Computed values

Ti3NbIn2N2 (No. 156) / DFT (LDA) / cell volume per atom 14 A^3/atom
Zr2NiP (No. 11) / DFT (r2SCAN) / cell volume per atom 17 A^3/atom